W₃Sn (Pm3̄n) by r²SCAN -> density 16.68 g/cm^3, E_hull (compound itself excluded from the hull) 389 meV/atom, cohesive energy 6.40 eV/atom, electronic DOS g(E_F) 0.49 per eV per atom
BaPdSi₂ (Pmmn) by r²SCAN -> density 5.45 g/cm^3, E_hull (compound itself excluded from the hull) 20 meV/atom, cohesive energy 4.50 eV/atom, electronic DOS g(E_F) 0.34 per eV per atom
Zr3Sb (I-4) by r²SCAN -> density 7.07 g/cm^3, E_hull (compound itself excluded from the hull) -18 meV/atom, cohesive energy 5.47 eV/atom, electronic DOS g(E_F) 0.60 per eV per atom
Mo₃S₃Br (R3̄) by r²SCAN+rVV10 -> density 5.66 g/cm^3, E_hull (compound itself excluded from the hull) 13 meV/atom, cohesive energy 4.91 eV/atom
LuAl₃C₃ (Pbca) by r²SCAN -> density 5.73 g/cm^3, E_hull (compound itself excluded from the hull) -86 meV/atom, cohesive energy 5.89 eV/atom
BiRuO₅ (P1) by r²SCAN+rVV10 -> density 5.86 g/cm^3, E_hull (compound itself excluded from the hull) 159 meV/atom, cohesive energy 4.25 eV/atom
Tm₃Pt (Pnma), spin-unpolarized by r²SCAN -> density 11.25 g/cm^3, electronic DOS g(E_F) 0.969 per eV per atom
CrNb(P₂O₇)₂ (P1) by r²SCAN+U -> density 3.07 g/cm^3, E_hull (compound itself excluded from the hull) 9 meV/atom
NaFeSnO4 (Pmc21) by r²SCAN+U -> density 5.50 g/cm^3, E_hull (compound itself excluded from the hull) 13 meV/atom
InAs (Pnnm) by r²SCAN+rVV10 -> density 5.60 g/cm^3, cohesive energy 3.14 eV/atom; vs experiment: InAs (F-43m): cohesive energy 131.5 kcal/mol (atomization energy per formula unit); InAs (zincblende, F-43m): density 5.667 g/cm³
monolithium phosphate (Pna2₁) by r²SCAN+rVV10 -> density 2.17 g/cm^3, E_hull (compound itself excluded from the hull) -14 meV/atom, cohesive energy 4.64 eV/atom; vs experiment: density 2.03 g/cm³
MgRu₂Sb (Fm3̄m) by r²SCAN -> density 9.46 g/cm^3, E_hull (compound itself excluded from the hull) 39 meV/atom, cohesive energy 4.44 eV/atom, electronic DOS g(E_F) 0.35 per eV per atom
W₂SiB₂ (P4/mbm) by r²SCAN -> density 13.23 g/cm^3, cohesive energy 6.74 eV/atom, electronic DOS g(E_F) 0.18 per eV per atom
CaCu₂O₂ (I4₁/amd) by r²SCAN+rVV10 -> density 5.15 g/cm^3, E_hull (compound itself excluded from the hull) 87 meV/atom, cohesive energy 4.80 eV/atom
Hf4IrTl (P4/mmm) by vdW-DF-cx -> density 15.26 g/cm^3, E_hull (compound itself excluded from the hull) 26 meV/atom, electronic DOS g(E_F) 0.63 per eV per atom
MoAl₄ (Cmmm) by r²SCAN -> density 3.87 g/cm^3, E_hull (compound itself excluded from the hull) 422 meV/atom, cohesive energy 3.88 eV/atom, electronic DOS g(E_F) 0.65 per eV per atom; vs experiment: MoAl4 (Cm): density 4.287 g/cm³ (X-ray)
Li2FeInO4 (I-4m2) by r²SCAN+U -> density 5.16 g/cm^3, E_hull (compound itself excluded from the hull) 29 meV/atom
Ti3W13 (Amm2) by r²SCAN -> density 16.61 g/cm^3, E_hull (compound itself excluded from the hull) 29 meV/atom, cohesive energy 7.41 eV/atom, electronic DOS g(E_F) 0.56 per eV per atom
Ca₂CoSi₂O₇ (P4̄2₁m) by r²SCAN+U -> density 3.33 g/cm^3, E_hull (compound itself excluded from the hull) 15 meV/atom
Al₂TeSe₄ (I4/m) by r²SCAN+rVV10 -> density 4.56 g/cm^3, E_hull (compound itself excluded from the hull) -2 meV/atom, cohesive energy 3.69 eV/atom
LiDyW2O8 (P2/c) by HSE -> density 7.52 g/cm^3, E_hull (compound itself excluded from the hull) -3 meV/atom
Mg₂MnPd₆ (Pnma) by r²SCAN -> density 9.03 g/cm^3, E_hull (compound itself excluded from the hull) 4 meV/atom, cohesive energy 4.01 eV/atom, electronic DOS g(E_F) 0.20 per eV per atom
Hf3TaFe4 (P4/mmm) by OFR2 -> density 13.21 g/cm^3, electronic DOS g(E_F) 0.59 per eV per atom
Ti₃MoAl₂ (P3̄m1) by r²SCAN -> density 5.10 g/cm^3, E_hull (compound itself excluded from the hull) -30 meV/atom, cohesive energy 4.90 eV/atom, electronic DOS g(E_F) 0.34 per eV per atom